Calculated properties

Within r2SCAN ΔSCF on r2SCAN+rVV10 geometries, an S atom (bonded to H and C, and to La of the surface) of intact adsorbed EtSH on clean h-La2O3(0001) surface (adsorbed at a surface density of 0.83 × 10¹⁴ per cm²) (remark: not checked against measurements; at best metastable, as a reacted form is lower) is found to have an initial-state part of the S 2p3/2 shift (relative to S bonded to H and C in gaseous EtSH) of 0.62 eV.